First-principles data

When the reaction O-H* + W(NtBu)2(NMe2)2 → O-W(NtBu)2(NMe2)* + HNMe2 (first ligand exchange) on hydroxylated m-HfO2(-111) with 2.3 terminal and 2.3 bridging OH groups per nm² (1.31 nm² surface cell) is calculated with RPBE//r2SCAN+rVV10 (remark: r2SCAN+rVV10 missed its lab check on barriers; a lower path may exist; the path ends above the lowest product, and the step's own rise may be far lower), the overall barrier (largest rise from any state to a later one, desorption included) is 2.17 eV.

We ran DFT-r2SCAN on gallia (Ga2O3) (C2/m) (prototype: β-Ga2O3, cell: b < c < a, beta = 104°, compression ∥ [001], other σij = 0) (remark: past the first instability in r2SCAN) and found that its volume change (at 24% compressive strain) is -13.9 %, its volume change (at 24.2% compressive strain) is -14.1 %, its volume change (at 24.5% compressive strain) is -13.6 %, its volume change (at 25% compressive strain) is -13.2 %, its volume change (at 25.5% compressive strain) is -12.2 % and its volume change (at 26% compressive strain) is -10.4 %.

When the etch step (*Ge)2Ge(OH)2 + H2O(g) + NH3(g) → (*Ge)Ge(OH)3 + *GeH + NH3(g) (H2O breaking the Ge-Ge back bond, with NH3 as the proton's relay; once the site has reacted with 1 H2O) on Ge(111), with one H on each top Ge atom (1.25 nm² cell) is calculated with rev-vdW-DF2//r2SCAN+rVV10 (remark: r2SCAN+rVV10 missed its lab check on barriers; a higher saddle may lie on the way; the saddle covers only a later part of the step; the saddle covers only part of the step), the reverse barrier (from the adsorbed products) is 0.81 eV.

When a short-circuited metal-ferroelectric-metal capacitor of P4mm KNbO3(001) with SrO-terminated SrNbO3(001) as the metal (17 cation planes thick, ending in NbO2, cubic perovskite SrNbO3 strained to fit the film, started as one domain, polarity named as it started) is calculated with r2SCAN+rVV10 (remark: not checked against measurements; the film split into two opposed domains, so its polarization and field are only means; carriers spilled into the film in r2SCAN+rVV10, so barriers and fields reflect a pinned band edge, not the interface), the out-of-plane zero-field polarization of the structure in the film's middle is 12.5 μC/cm².

We ran LAK ΔSCF on r2SCAN geometries on a Ga atom (neighbours O at 1.81, 1.88 and 1.92 Å; H at 1.53 Å; nearest metal Zn at 2.75 Å; 1.53 Å from the defect) at an O vacancy with two H 2.1 and 4.1 Å away (charge +2; as one H on metal and a hydroxyl; the missing O was bonded to 1 In and 2 Ga; the metals nearest to the vacant site are Ga at 2.4 Å, In at 2.5 Å, Ga at 2.6 Å, In at 3.2 Å and In at 3.3 Å) in amorphous multicomponent oxide with In, Ga and Zn cations in a mole ratio of 3:2:1 (remark: not checked against measurements; a learned potential made the glass; without the cell's charged background, about 0.2 eV higher per unit of positive charge) and found that its core-level Ga 2p binding-energy shift (relative to its element's mean in the defect-free film) is 0.06 eV.

We ran HISS on an O dangling bond (backed by one Si) with added F near the interface of SiO2 on Si(001) (model 3) (5.4 Å into the amorphous SiO2 from interface 1) (remark: one site in one model; shallow levels aren't counted; a lower structure may be missing; the passivant doesn't stay bonded at the defect; the defect moves or rebonds away from this site) and found that its stable charge across the gap of Si is -1 e.

When an In atom (bonded to 5 O; 3.61 Å from the defect) at an O vacancy (charge 0; the missing O was bonded to 2 In and 1 Ga; nearest metals In at 1.6 Å, Ga at 1.7 Å, In at 2.4 Å, Zn at 3.3 Å and In at 3.6 Å) in amorphous multicomponent oxide with In, Ga and Zn cations in a mole ratio of 5:1:6 is calculated with LAK on r2SCAN geometries (remark: such values missed their lab check, which had only other elements; a learned potential made the glass; it may ionize in a larger cell), the quadrupole coupling C_Q of ¹¹⁵In is 293 MHz.

When C on Ga's site with added H near the interface of SiO2 on the polar faces of GaN (depth 3.7 Å in the GaN, Ga-polar (0001) face against SiO2, interface 1) is calculated with HISS (remark: one site in one model; the passivant doesn't stay bonded at the defect; not checked against measurements), the passivation reaction energy (negative if exothermic) exchanging atoms with H2 molecules (Fermi level at mid-gap of GaN) is -0.91 eV.

We ran DFT-r2SCAN on an O atom (bonded to 2 In and 1 Ga at 1.86 to 2.08 Å) in amorphous multicomponent oxide with In, Ga and Zn cations in a mole ratio of 4:1:1 (quenched sample no. 6, free of defects) (remark: such values missed their lab check; a learned potential made the glass) and found that its quadrupole coupling C_Q of ¹⁷O is 5.56 MHz and its field-gradient asymmetry η is 0.44.

We ran PBEsol ΔSCF on HSE06 geometries on a Ga atom (bonded to 3 N at 1.94 to 1.97 Å; 1.9 Å from the defect's centre; 4.0 Å into the GaN from the interface at the N face (000-1) of GaN) at an N vacancy (charge +1; 3.3 Å into the GaN from the interface at the N face (000-1) of GaN) in a stack of Si3N4 on the polar faces of GaN (remark: atoms' shifts narrowly missed their lab check; one small model of the interface) and found that its core-level Ga 2p binding-energy shift (relative to the mean line inside the GaN without the defect) is 0.42 eV, its initial-state part of the Ga 2p shift (relative to the mean line inside the GaN without the defect) is 0.83 eV and its final-state (screening) part of the Ga 2p shift (relative to the mean line inside the GaN without the defect) is -0.41 eV.

We ran HSE06 on r2SCAN geometries on a Zn atom (bonded to 4 O; 3.87 Å from the defect) at interstitial H (charge -1; as H on metal; nearest metals In at 1.8 Å, In at 2.0 Å, Zn at 2.4 Å, Zn at 2.7 Å and In at 3.2 Å) in amorphous multicomponent oxide with In, Ga and Zn cations in a mole ratio of 2:1:2 (remark: such values missed their lab check; a learned potential made the glass; usually not the lowest form at this charge) and found that its quadrupole coupling C_Q of ⁶⁷Zn is -21.8 MHz.

When Pca2_1 ZrO2 with 12.5 cat.% Al filling consecutive cation layers one by one along the a axis and compensating V_O on 3.12% of O sites (zero stress, Zr28Al4O62 supercell, homogeneous switching via Pbcm with O atoms crossing the cation planes) is calculated with DFT-PBEsol (remark: the same calculation in r2SCAN+rVV10 missed its lab check; the polar phase is strongly distorted; real films switch at far lower fields), the intrinsic coercive field from the path's steepest slope (forward) is 24.0 MV/cm and the intrinsic coercive field from the path's steepest slope (backward) is 13.8 MV/cm.

We ran HSE06 on r2SCAN geometries on a recoiling Ga atom in InGaAs2 (CuAu-ordered zinc blende structure, bonded to 4 As, 144-atom cell at 0 K, kicked about 3° off [-1-1-1], 68° from pointing at a bonded neighbour, on a line that passes 2.2 Å from the In atom 3.5 Å ahead, one trajectory after a recoil of 7.57 eV) (remark: not checked against measurements) and found that its energy stored in the relaxed damage is 4.89 eV.

When the ligand transfer F* + Al(C2H5)3 → C2H5* + AlF(C2H5)2, which hands C2H5 to a top In atom (originally bonded to 3 O and 3 F) on bixbyite-structure In2O3(111) fluorinated to 3.4 F per nm² (1.78 nm² surface cell) is calculated with rev-vdW-DF2//r2SCAN+rVV10 (remark: not checked against measurements), the reaction energy (from the separated reactants to the separated products) is -0.27 eV, the reaction energy (from the separated reactants to the adsorbed products, before desorption) is -2.31 eV and the desorption energy of the gaseous product is 2.04 eV.

When fluorine-doped 2H-WSe2 (P63/mmc) at a doping level of 6.7×10²⁰ atoms/cm³ (2.08% Se-site substitution) (bulk layered crystal, periodic neutral dopants, undoped r2SCAN+rVV10 lattice, site symmetry m, no SOC) is calculated with LAK on r2SCAN+rVV10 geometries (remark: not checked against measurements; another form is close in energy, and other methods may prefer it; one dopant per cell can't show mixed charge states), the number of free carriers per dopant in the host's bands is 0.00.

We ran optB88-vdW on rev-vdW-DF2 geometries on an ordered monolayer of the thiol C6HF5S (R-SH → RS* + ½ H2, R = pentafluorophenyl) on clean Al(111) single-crystal surface (molecules packed at 2.9 per nm², 1 to a cell) (remark: not checked against measurements; noisy by about 0.05 eV) and found that its work function of the uncoated surface is 4.20 eV.

We ran r2SCAN+rVV10 on the etch step F2(g) → F (on a further Ge and a further Si) + F (on the site's own Si), with the surface's Ge-Si parted (the first reaction of F2 near the Si-Ge dimer bond of (*Ge)2(*GeF)SiF) on Si0.5Ge0.5(100)-(2×1), with one F on each dimer atom (near the site: one Ge atom starts bonded to F at 1.74, Si at 2.40, Si at 2.41, Si at 2.46 Å, 1.22 nm² cell) (remark: one random arrangement of the alloy; the saddle may be that of another motion) and found that its zero-point correction to the activation barrier (from the adsorbed state) is -0.01 eV and its zero-point correction to the transition-state energy (relative to the separated reactants) is 0.01 eV.

When the reaction SiH3CH3* → CH3* + SiH3* on Ru/Si-terminated CsCl-type RuSi(110) precovered with 13.4 O per nm² (0.97 nm² cell) is calculated with r2SCAN+rVV10//rev-vdW-DF2 (remark: the same calculation in rev-vdW-DF2 missed its lab check on clean surfaces' barriers; the layer has a lower arrangement that the search missed; the surface itself rearranges; counts from the reactant's rearranged layer; the top may be too high, as its layer is in a higher form than the reactant's; may include a further rebuilding of the surface; it binds differently on the clean surface), the energy of the transition state less that on the clean surface, both relative to the gas is 3.98 eV.

When a bilayer of GaSe-type In2SSe (Se-In-In-S from the bottom) on GaSe-type In2SSe (S-In-In-Se from the bottom) in AbbA BaaB stacking (sites lettered from the bottom, anions in capitals) is calculated with rev-vdW-DF2 with spin-orbit coupling (remark: not checked against measurements), the calculated band gap is 1.06 eV.

When the gas-phase dissociative ionization e⁻ + SbCl2(OSiMe3) → SbCl2 + OSiMe3⁺ (rearranged) + 2 e⁻ is calculated with B2GP-PLYP-D3(BJ)//ωB97X-D3(BJ) (remark: not checked against measurements), the thermochemical threshold energy at 0 K is 9.87 eV.

When the band of the rock of CH3 bonded to Si (mixed with the antisymmetric Si-C stretch of CH3 bonded to Si; the 2nd highest in wavenumber of 3 such; 2 modes per cell) at the reacting site after the step N-H* + SiMe3(NMe2) → N-SiMe3* + HNMe2 on Si(100)-(2×1), with one NH2 and one H on each dimer, and every NH2 on the same side of the row (1.2 nm² cell) is calculated with DFT-PBEsol (remark: not checked against measurements; the product may have lower forms), the infrared intensity (per cell, field normal to the surface) is 5.2 km/mol.

We ran DFT-r2SCAN on an O atom (bonded to 3 Ga; 3.03 Å from the defect) at interstitial H (charge -1; as H on metal; nearest metals Ga at 1.6 Å, Ga at 2.3 Å, Ga at 2.6 Å, Ga at 3.0 Å and Ga at 3.2 Å) in a-Ga-Zn-O (cation ratio Ga:Zn = 5:1) (remark: such values missed their lab check; a learned potential made the glass; usually not the lowest form at this charge) and found that its quadrupole coupling C_Q of ¹⁷O is 5.67 MHz and its field-gradient asymmetry η is 0.39.

When the ligand transfer F* + SiHCl(CH3)2 → Cl* + SiHF(CH3)2, which hands Cl to a top Sn atom (originally bonded to 5 O and 1 F) on fluorinated rutile SnO2(110) (9.3 F/nm²) (1.29 nm² surface cell) is calculated with transition-state theory on r2SCAN+rVV10 (remark: this method missed its lab check on barriers; a lower path may exist; sensitive to the slab's thickness), the log10 of the rate of crossing the barrier in s⁻¹ (from the gas at 1 Torr, per free site, 150 °C) is -7.6, the log10 of the rate of crossing the barrier in s⁻¹ (from the gas at 1 Torr, per free site, 250 °C) is -6.1, the log10 of the rate of crossing the barrier in s⁻¹ (from the gas at 1 Torr, per free site, 350 °C) is -5.0, the log10 of the rate constant of crossing the barrier in s⁻¹ (from the adsorbed state, 150 °C) is -1.3, the log10 of the rate constant of crossing the barrier in s⁻¹ (from the adsorbed state, 250 °C) is 1.2 and the log10 of the rate constant of crossing the barrier in s⁻¹ (from the adsorbed state, 350 °C) is 2.9.

When a Cl atom (in ClHSi; bonded to Si; accepting an H bond from O) of the adsorbed product of the step O-H* + O-SiHCl2* → (O)2SiHCl* + HCl (earlier: SiHCl3 binds at O-H and loses Cl as HCl) on hydroxyl-covered (0001) face of alpha-Al2O3 bearing 15.3 bridged OH groups per square nanometre (at a coverage of 0.73/nm²) is calculated with r2SCAN ΔSCF on r2SCAN+rVV10 geometries (remark: its lab check passed, but had no case like this; the product may have lower forms), the core-level Cl 2p3/2 binding energy (from the vacuum level of the adsorbate-free surface, calibrated to one measured line) is 203.06 eV.

When one H atom captured in an O vacancy in a-InSnZnO_x (In:Sn:Zn = 4:1:1) is calculated with HSE06 (relaxed in HSE06) (remark: a learned potential made the glass; not checked against measurements), the standard deviation over sites of the reaction energy per H of filling the vacancy from H2 gas (charge 0 when empty and +1 when filled, Fermi level at the conduction band minimum) is 0.28 eV and the standard deviation over sites of the reaction energy per H of filling the vacancy from H2 gas (charge +2 when empty and +1 when filled, Fermi level at the conduction band minimum) is 0.45 eV.

We ran DFT-r2SCAN on the (100) surface of RuTi (Pm-3m) (15.3 Å slab, with a stepped cut in a cell of 3.07 × 6.13 Å) (remark: r2SCAN probably overstates the clean faces' magnetism) and found that its work function is 3.61 eV.

When the hydrogen interstitial neighboring yttrium-site aluminum in cubic yttrium(III) oxide (Ia-3) (charge 0, spin 1/2, on the Y site with 6 O at a mean 2.28 Å, about C1 symmetry, nucleus: Y with 6 O at 2.20 to 2.46 Å, 3.97 Å from the atom with the most spin) is calculated with DD-PBE0 on HSE06 geometries (remark: this charge is never the stable one; the isotropic part lacks core polarization), the isotropic ⁸⁹Y hyperfine coupling a is -16.8 MHz and the axial ⁸⁹Y hyperfine coupling b (A∥ = a + 2b) is -2.39 MHz.

When the reaction Ti(N(CH3)2)2Cl2* → Ti(N(CH3)2)2Cl* + Cl* on Al-terminated Al3Ti(110) precovered with 17.1 H per nm² (surface cell area 1.4 nm²) is calculated with rev-vdW-DF2 (remark: the barrier may be far too high, as the path may not begin at the reactant's lowest pose; the layer rearranges into a higher form than its reference, and a lower one may exist; the search may have missed a lower arrangement of the layer), the Ti-Cl distance in the transition state (breaking bond) is 3.60 Å, the magnitude of the transition state's imaginary frequency (rigid slab) is 26 cm-1, the net Bader charge on the adsorbate in the transition state is -0.24 e and the zero-point correction to the forward barrier is -0.04 eV.

We ran B3LYP-D4/C-PCM on the first transition state in the aqueous cleavage of the Si-N bond of Si(OH)3-NHSi(OH)3 (a cluster model of silicon nitride) by H2F3⁻ (3 further explicit waters, etchant at 1 mol/L, associative path; at this point: Si-F forms and H transfer) and found that its Si-N distance (bond to the leaving group) is 1.830 Å, its magnitude of the imaginary frequency is 156 cm-1, its Si-F distance (forming bond) is 2.377 Å and its angle between the forming bond and the bond to the leaving group is 175 degrees.

When a Ga atom (bonded to 5 O; to 4 O without the defect; 3.60 Å from the defect) at an O vacancy holding two H (charge 0; as two H on metals; the missing O was bonded to 2 Ga and 1 Zn; nearest metals Ga at 1.7 Å, Zn at 2.6 Å, Ga at 2.6 Å, Ga at 3.1 Å and Ga at 3.1 Å) in amorphous multicomponent oxide with In, Ga and Zn cations in a mole ratio of 1:2:1 is calculated with DFT-r2SCAN (remark: such values missed their lab check; a learned potential made the glass; includes a lasting rearrangement of the glass; the sign means little, as η is near 1), the quadrupole coupling C_Q of ⁷¹Ga is -11.2 MHz and the field-gradient asymmetry η is 0.96.

When the exchange reaction SiBr4(g) + SiH2I2(g) → SiBr3I(g) + SiH2BrI(g) is calculated with r2SCAN-D4//ωB97X-D3(BJ) (remark: not checked against measurements), the activation enthalpy at 298 K (from separated reactants, singlet path) is 168.1 kJ/mol.

We ran ωB97M-V/SMD//B3LYP-D4 on the aqueous oxidation of the Ge-Ge bond of Ge(OGeH3)3-GeH3 (a cluster model of germanium under its native oxide) by peracetic acid (3 further explicit waters, etchant at 1 mol/L, multistep oxidation) (remark: this method missed its lab check; B3LYP-D4 and ωB97M-V disagree, so the saddle may be misplaced; ωB97M-V's barriers for Ge and SiGe are far above those from measured etch rates) and found that its Gibbs energy barrier at 25 °C (largest rise from the reactants or any minimum reached first) is 105.7 kJ/mol, its log10 of the Eyring rate per bond in s⁻¹ (25 °C, 1 mol/L of etchant) is -5.7 and its log10 of the second-order Eyring rate constant per bond in L mol⁻¹ s⁻¹ (25 °C, dilute limit) is -5.7.